First-principles data

| Formula | Symmetry | Functional | Remark | Result |
|---|---|---|---|---|
| Be2CrO4H | R-3m | r2SCAN+rVV10 | - | mean atomic volume 8 Å3/atom |
| Cu3O4 | Pnnm | r2SCAN | - | mean atomic volume 11 Å3/atom |
| Cs3TiS4 | Pmm2 | PBEsol | - | calculated min. direct gap 0.95 eV |
| LuBiWO6 | P2_1 | HSE06 | - | net spin moment 0.0 μB per atom |
| FrCuF3 | C2/c | r2SCAN | - | mean atomic volume 19 Å3/atom |
| γ-Mg2GeO4 | - | r2SCAN+rVV10 | - | net spin moment 0.0 μB per atom |
| NiMoO4(OH) | P-1 | r2SCAN+U | the magnetic order is undecided | highest magnetic moment on any atom 1.68 μ_B; J_s 0.12 T; energy gain of the FM state over the most stable alternative spin configuration 0.0 meV per magnetic atom |
| RhPd8Pb | Amm2 | PBE | - | net spin moment 0.0 μB per atom |